## Ir-Cu-Al compound Ir2CuAl (Fm-3m, cubic)
r²SCAN+D3(BJ) results
formation energy: -0.41 eV/atom

## ordered Zn0.5Hg0.5O (C2/c, monoclinic), -3% equibiaxial strain in (001)
HSE06 results
calculated smallest direct gap: 2.309 eV